Computed values

At the DFT (PBEsol) level, a (100) film of Ta3Ga2 (about 10 Å thick, with Cd for the outermost Ga) shows a mean nearest-neighbor separation of 2.632 Å, a separation of the outermost nuclei along the surface normal of 9.667 Å and a nearest-neighbor distance between a substituted site and the rest of the film of 2.746 Å.

According to DFT (PBE), AuCd-type MoIr (100) (8.9 Å thin film) has a mean nearest-neighbor separation of 2.628 Å, a height difference between the highest and lowest nuclei in the film of 6.594 Å and a minimum distance between any two atoms of 2.616 Å.

At the PBE+D3(BJ) level, a 2D slab of In3Se2S (Cm, monoclinic) (2 monolayers) shows a mean nearest-neighbor separation of 2.599 Å, a separation of the outermost nuclei along the surface normal of 13.69 Å and an average spacing between adjacent layers of 8.259 Å.

According to DFT (PBEsol), the (010) surface of BiSb3SeTe5 (Cm) (8.5 Å film) has a mean nearest-neighbor separation of 2.766 Å, a height difference between the highest and lowest nuclei in the film of 8.860 Å and a minimum distance between any two atoms of 2.559 Å.

According to r2SCAN meta-GGA, the (110) surface of ZnTe (F-43m) (17.5 Å film) has a mean nearest-neighbor separation of 2.619 Å, a height difference between the highest and lowest nuclei in the film of 15.52 Å and a minimum distance between any two atoms of 2.584 Å.

According to DFT (PBEsol), ScVMnCo (110) (P4mm, tetragonal) (6.2 Å thin film) (remark: doubtful) has a mean nearest-neighbor separation of 2.400 Å, a height difference between the highest and lowest nuclei in the film of 4.792 Å and a minimum distance between any two atoms of 2.255 Å.

According to DFT (PBEsol), the (10-10) surface of LuTe (P63/mmc) (10.4 Å film) has a mean nearest-neighbor separation of 2.919 Å, a height difference between the highest and lowest nuclei in the film of 9.260 Å and a minimum distance between any two atoms of 2.866 Å.

According to PBE+D3(BJ), a 2D slab of P-Cu2WS4 (3 monolayers) has a mean nearest-neighbor separation of 2.261 Å, a separation of the outermost nuclei along the surface normal of 12.78 Å and an average spacing between adjacent layers of 5.084 Å.

At the r2SCAN meta-GGA level, ZnSiN2 (11-20) (P3m1, trigonal) (6.1 Å thin film) shows a mean nearest-neighbor separation of 1.747 Å, a height difference between the highest and lowest nuclei in the film of 5.118 Å and a minimum distance between any two atoms of 1.628 Å.

According to DFT (PBE), tetragonal ZrAl3 (100) (10.0 Å thin film) has a mean nearest-neighbor separation of 2.837 Å, a height difference between the highest and lowest nuclei in the film of 8.402 Å and a minimum distance between any two atoms of 2.803 Å.

According to DFT-LDA, the (100) surface of Li2HfO3 (C2/m) (18.7 Å film) has a mean nearest-neighbor separation of 1.966 Å, a height difference between the highest and lowest nuclei in the film of 16.71 Å and a minimum distance between any two atoms of 1.872 Å.

At the DFT (PBEsol) level, the (100) surface of TiPtSi2 (Pmn21) (6.0 Å film) shows a mean nearest-neighbor separation of 2.487 Å, a height difference between the highest and lowest nuclei in the film of 4.281 Å and a minimum distance between any two atoms of 2.413 Å.

At the DFT-LDA level, B2NP (11-20) (R3m, rhombohedral) (4.3 Å thin film) shows a mean nearest-neighbor separation of 1.600 Å, a height difference between the highest and lowest nuclei in the film of 3.577 Å and a minimum distance between any two atoms of 1.436 Å.

At the DFT (PBE) level, α-NaS (10-10) (17.7 Å thin film) shows a mean nearest-neighbor separation of 2.492 Å, a height difference between the highest and lowest nuclei in the film of 15.51 Å and a minimum distance between any two atoms of 2.144 Å.

According to DFT (PBE), TiMoC (100) (I-4m2, tetragonal) (4.3 Å thin film) has a mean nearest-neighbor separation of 2.062 Å, a height difference between the highest and lowest nuclei in the film of 2.582 Å and a minimum distance between any two atoms of 2.011 Å.

At the DFT (PBEsol) level, the (11-20) surface of In2NP (P3m1) (9.5 Å film) shows a mean nearest-neighbor separation of 2.222 Å, a height difference between the highest and lowest nuclei in the film of 8.720 Å and a minimum distance between any two atoms of 2.059 Å.